PBEsol predicts that Hf2FeIr [Fm-3m, #225] has a density of states within about 0.4 eV of the Fermi level of 0.553 states/eV per atom, a spin polarisation near the Fermi level of 39.95 % and a largest spin moment on one atom of 1.209 μB.
LDA predicts that Mo3Ru [Pm-3n, #223] has a density of states within about 0.4 eV of the Fermi level of 1.102 states/eV per atom.
LDA predicts that the KTiPSe5 (110) surface [C2/m, #12] (13.5 Å thick film) (remark: doubtful: it includes the strain energy of another functional's geometry) has a surface energy of 0.39 J/m2.
r²SCAN+D3(BJ) gives H(i)^{×} in ScPt12Sn3 [P4/mmm, #123] (32 atoms/cell) a density of states within about 0.4 eV of the Fermi level of 0.351 states/eV per atom.
mBEEF predicts that the (10-10) surface of LiOsF6 [R-3] (4.6 Å film) has an electron affinity of 7.08 eV.
r²SCAN predicts that a (11-20) film of Ti2O3 (about 8 Å thick, with S for the outermost O) has a density of states within about 0.2 eV of the Fermi level of 0.396 states/eV per atom.
PBEsol gives SrIr2SnSb [P4/nmm, #129] a density of states within about 0.2 eV of the Fermi level of 0.568 states/eV per atom.
PBEsol predicts that Fr2N2Br [C2/m, #12] has a lowest optical phonon at the zone centre (negative if imaginary) of 38.16 cm⁻¹.
r²SCAN+D3(BJ) gives S(Se)^{×} (site 2 of 3) in Hf3ZrS5Se3 [P3m1, #156] (36 atoms/cell) a mean outward shift of the defect site's first shell of neighbours of -0.032 Å and a largest shift of a host atom of 0.033 Å.
vdW-DF3-opt1 gives C(i)^{×} in Zr3Ta4C7 [P1, #1] (42-atom simulation cell, with respect to the elemental phases) (remark: doubtful: it includes the strain energy of another functional's geometry) a formation energy of 3.72 eV.
r²SCAN+SOC gives Cu(Hf)^{×} in Hf3RhCoCuAl3 [P-6, #174] (27 atoms/cell) a density of states within about 0.4 eV of the Fermi level of 0.459 states/eV per atom.
PBEsol predicts that the (100) surface of FrCdP [P4/nmm] (15.7 Å film) has an electron affinity of 2.75 eV.